When the (010) surface of Tl2Cu3GaSe4 (C222) is calculated with r2SCAN+rVV10 (remark: may be polar), the surface energy γ is 0.6 J/m². When the trigonal NiMgTe2 (10-11) surface (#164) is calculated with DFT (r2SCAN), the surface energy γ is 0.4 J/m².